We ran r2SCAN+U on Cu2FeSn3S8 in R-3m (remark: without LO-TO splitting) and found that its highest phonon wavenumber at q = 0 (without LO–TO splitting) is 357 cm-1.